1. aqueous-phase deprotonation reaction [Al(C4H5O6)(H2O)4]²⁺ → [Al(C4H4O6)(H2O)4]⁺ + H⁺, ligand, in any protonation state: L-tartrate: r²SCAN-D4/SMD//B3LYP-D4 with no outer waters and a literature proton hydration energy (remark: the same calculation in ωB97M-V/SMD missed its lab check; the method's mean absolute error on like measurements is 4.0 log units) acidity constant pK_a at 25 °C -4.9